ScGaAlN3 (I4mm), at 5 GPa by DFT-PBEsol → lowest ω_opt(Γ) (< 0 if imaginary) 150.3 cm⁻¹, Tr(κL)/3 at 300 K 8.168 W/(m K), basal-plane (⊥ c) lattice thermal conductivity at T = 300 K 9.345 W/(m K), κL,c(300 K) 5.815 W/(m K), mean κ_lat of the monoisotopic crystal at T = 300 K 8.185 W/(m K)
HfGe2N4 (I-42d) by DFT-PBEsol → average volume per atom 11.5 A^3/atom
Au6In (P4/mmm) by HISS+SOC → theoretical Eg 0.00 eV
cobalt monogermanide (CoGe) (P6/mmm) by MACE-MPA-0 (machine-learned potential) (remark: without LO-TO splitting) → highest phonon wavenumber at q = 0 (without LO–TO splitting) 323 cm⁻¹
tin(II) oxide (SnO) (Pmn21), +1% isotropic strain within the (001) plane by r²SCAN+rVV10 → ε⊥ (normal to the (001) plane) -1.516 %
GaAlBSb3 (C2221) by DFT-r2SCAN → formation energy from the elements 0.03 eV atom⁻¹
Ta3Nb5Au2 (Amm2), at 2 GPa by DFT-PBEsol → lowest ω_opt(Γ) (< 0 if imaginary) 38.35 cm⁻¹
TaNiGe2 (P4/mmm) by PET-OMat-S (machine-learned potential) (remark: doubtful: the cell is unstable against strain in DFT) → single-crystal elastic constant C11 108.2 GPa, single-crystal elastic constant C12 200.9 GPa, single-crystal elastic constant C13 131.6 GPa, single-crystal elastic constant C33 209.3 GPa, single-crystal elastic constant C44 31.36 GPa
normal spinel magnesium aluminium oxide, -1.5% uniaxial deformation along [111] by SCAN → theoretical Eg 6.16 eV
SrPtF (R-3m) by PET-MAD-S 1.6 (machine-learned potential) → formation energy from the elements -2.45 eV atom⁻¹
La2PSe (R-3m) by vdW-DF3-opt1 (remark: doubtful: it includes the strain energy of another functional's geometry) → formation energy from the elements -1.90 eV atom⁻¹
spinel dimagnesium silicate, (001) plane strained biaxially by -3.6%, remaining dimensions unchanged by DFT-PBEsol → total (electronic + ionic) dielectric constant 7.1 [experiment: unstrained Mg2SiO4 (forsterite, Pnma): static permittivity = 6.22 (298 K)]
Sn2SiS2Se4 (P3m1), at 3 GPa by r²SCAN+D3(BJ) → theoretical minimum vertical band gap 1.027 eV
anti-ThCr2Si2-type La2BiO2, +2.25% [001]/[100] shear strain by DFT-r2SCAN (remark: without LO-TO splitting) → highest phonon wavenumber at q = 0 (without LO–TO splitting) 431 cm⁻¹
Rb3SbTe3 (R3m) by B3PW91 → theoretical Eg 2.16 eV
FeGaGe (F-43m) by DFT-HSE06 (remark: without LO-TO splitting) → highest phonon wavenumber at q = 0 (without LO–TO splitting) 224 cm⁻¹